Calculated properties

When rock-salt lanthanum bismuthide is calculated with PBE, the ν_VRH is 0.267, the isotropic aggregate VP is 3.251 km s⁻¹, the vt (polycrystal) is 1.832 km s⁻¹ and the Debye temperature from elastic constants is 182.4 K. Experiment gives LaBi (Fm-3m) a Debye temperature of 179 K (NaCl type, calorimetric, extrapolated to 0 K).
We ran PBEsol on H6PtRb2 (Fm-3m) and found that its ν_VRH is 0.295, its isotropic aggregate VP is 2.499 km s⁻¹, its vt (polycrystal) is 1.348 km s⁻¹ and its Debye temperature from elastic constants is 175.7 K.
We ran WC on CsAlO2 (cesium aluminate) (Fd-3m) and found that its ν_VRH is 0.297, its isotropic aggregate VP is 5.799 km s⁻¹, its vt (polycrystal) is 3.118 km s⁻¹ and its Debye temperature from elastic constants is 405.0 K.
When TiSiO4 (titanium orthosilicate) (F-43m) is calculated with PBEsol, the ν_VRH is 0.396, the isotropic aggregate VP is 8.946 km s⁻¹, the vt (polycrystal) is 3.713 km s⁻¹ and the Debye temperature from elastic constants is 457.3 K.
When rock-salt strontium telluride (Fm-3m) is calculated with PBEsol, the ν_VRH is 0.246, the isotropic aggregate VP is 3.619 km s⁻¹, the vt (polycrystal) is 2.100 km s⁻¹ and the Debye temperature from elastic constants is 209.7 K.
When cubic zinc telluride is calculated with PBE+D3(BJ), the ν_VRH is 0.321, the isotropic aggregate VP is 3.653 km s⁻¹, the vt (polycrystal) is 1.876 km s⁻¹ and the Debye temperature from elastic constants is 203.0 K. In the lab, it shows a Poisson's ratio of 0.3, a longitudinal speed of sound of 3.8 km/s (298 K) and a Debye temperature of 223 K.
When Al4P3Sb (P-43m) is calculated with r2SCAN, the ν_VRH is 0.259, the empirical-model Hv is 6.866 GPa, the isotropic aggregate VP is 6.864 km s⁻¹, the vt (polycrystal) is 3.914 km s⁻¹ and the Debye temperature from elastic constants is 458.3 K.
When Ge3Sn5 (P-43m) is calculated with PBE, the ν_VRH is 0.250, the empirical-model Hv is 3.880 GPa, the isotropic aggregate VP is 3.814 km s⁻¹, the vt (polycrystal) is 2.203 km s⁻¹ and the Debye temperature from elastic constants is 229.8 K.